Simulation summary

Calculations on Co substituting for Fe (site 2 of 3) in Hf6Fe5Ni (C2/m) (1 in 10) with DFT-PBEsol yield a N(E) within ~0.4 eV of E_F of 0.740 states/eV per atom, a DOS spin polarization near E_F of 2.25 %, a net spin magnetic moment per cell of 0.461 μ_B and a maximum atom-resolved spin moment of 0.337 μ_B.